When CaCuO2 (Cmcm, No. 63) is calculated with r2SCAN+U, the shear modulus G is 57 GPa and the Young's modulus is 149 GPa.
We ran Meep, on r2SCAN on HfRhIr2 (P4/mmm, No. 123) and found that its dense-line contrast of the mask is 91.9 % and its best focus (BF) difference between two pitches on the photomask is 10.6 nm.
We ran r2SCAN+U, with HSE06's ε∞ on BiCoO(PO4) (P21/c, No. 14) and found that its highest phonon frequency at Γ with the non-analytical term correction is 1117 cm-1 and its maximum refractive index n over all polarization directions is 1.94.
We ran HSE06 on K2ZnSnSe4 (I-42m) (window: 150 450) and found that its dominant Raman peak position (HSE06, 150–450 cm⁻¹ window) is 199 cm-1, its Raman scattering efficiency of the strongest peak in the 150–450 cm⁻¹ range (HSE06) is 2298.6 10⁻⁹ per cm and steradian, its total Raman scattering efficiency in the 150–450 cm⁻¹ range (HSE06, LO modes excluded) is 3449.0 10⁻⁹ per cm and steradian, its Raman area ratio A_peak/A_total (strongest peak within 150–450 cm⁻¹ over full spectrum, HSE06) is 51 % and its highest Γ-point phonon frequency without LO–TO splitting (HSE06) is 256 cm-1.
When the (100) face of OsIr3Al4 (Im-3m, No. 229) is calculated with PBEsol, the WF is 4.29 eV.
We ran PBEsol on TaAlB4 (P6/mmm, No. 191) and found that its bulk modulus K is 230 GPa.
We ran r2SCAN+rVV10 on HfBeGe (P63/mmc, No. 194) and found that its bulk modulus K is 148 GPa.
We ran Boltzmann equation in r2SCAN+U on Ni6PtO8 (Fm-3m) (temperature: 300) and found that its average frequency-normalised phonon broadening at room temperature from r2SCAN+U Boltzmann transport calculations is 1.93 % and its κC/(κP + κC) at room temperature (r2SCAN+U phonon BTE) is 2.42 %.
We ran r2SCAN+U on Sr5Cu2O8 (I4/mmm, No. 139) and found that its ρ_calc is 5.42 g/cc and its ΔE vs. competing phases is 39 meV/atom.
We ran r2SCAN+U, with HSE06's ε∞ on La2NiTiO6 (P-1, No. 2) and found that its highest phonon frequency at Γ with the non-analytical term correction is 737 cm-1.
We ran r2SCAN on Ni3As2Se (P63/mmc) and found that its cell volume per atom is 14.5 A^3/atom.
We ran r2SCAN on Sc2VMoC4 (R-3m, No. 166) and found that its shear modulus G is 177 GPa and its Young's modulus is 428 GPa.
When Ba2WO5 (Pca21, No. 29) is calculated with r2SCAN, the ρ_calc is 6.25 g/cc, the ΔE vs. competing phases is 92 meV/atom and the cohesive energy is 6.14 eV per atom.
We ran Boltzmann equation in the hybrid HSE06 on Al2Ta6O11 (P-3m1) (temperature: 300) and found that its HSE06 lattice thermal conductivity κ_lat at room temperature, averaged over x, y and z is 26.4 W m⁻¹ K⁻¹, its HSE06 Boltzmann-transport lattice thermal conductivity κl along the poorest-conducting direction at room temperature is 18.16 W m⁻¹ K⁻¹, its HSE06 Boltzmann-transport lattice thermal conductivity anisotropy (highest/lowest direction) at room temperature is 1.68, its average phonon linewidth-to-frequency ratio at room temperature from the Boltzmann transport equation with HSE06 is 0.74 % and its proportion of lattice thermal conductivity due to interband phonon tunnelling at room temperature (Boltzmann transport, HSE06) is 0.85 %.
We ran r2SCAN+U on YCr(BO3)2 (R-3) and found that its formation energy from the elements is -2.99 eV per atom.
We ran HSE06 on CdZnS2 (P-4m2, No. 115) and found that its calculated electronic band gap is 2.58 eV.
We ran r2SCAN on Nb5C4N (P-3m1) and found that its bulk modulus K is 313 GPa.
When Mg2Zr2(TeO6)(BO3)2 (C2, No. 5) is calculated with r2SCAN, the shear modulus G is 90 GPa and the Young's modulus is 229 GPa.
When Ag2AuTaTe4 (P-42m, No. 111) (temperature: 600, bands: hse06, carriers: holes, doping: 19) is calculated with strained cells' stresses (r2SCAN+rVV10), the input longitudinal modulus for the AMSET calculation is 42 GPa.
When ZrSn2O6 (Cmmm) is calculated with r2SCAN, at 300 K with vibrations, the vibrationally corrected r²SCAN volume at room temperature is 12.45 A^3/atom.
When the (321) face of Ta3Os (Pm-3n, No. 223) is calculated with r2SCAN, the γ_surf is 3.17 J/m².
We ran rev-vdW-DF2 on SiCF8 (P-43m, No. 215) and found that its net magnetization is 0.00 μB/atom.
We ran r2SCAN on Li2MgSiTe4 (I-4) and found that its cell volume per atom is 30.9 A^3/atom.
When the (21-31) surface of Hf3Cu4Si2 (P-62m) is calculated with r2SCAN, the γ_surf is 2.21 J/m².